Computed values

PBE run on orthorhombic Hf₂ZrGeO₈ (Pmm2, no. 25) finished: hole conductivity effective mass (directional harmonic mean) = 1.399 m₀
LDA run on Li3NbO4 (Pnma), on the lattice of Li3VO4 (remark: doubtful) finished: hole conductivity effective mass (directional harmonic mean) = 4.436 m₀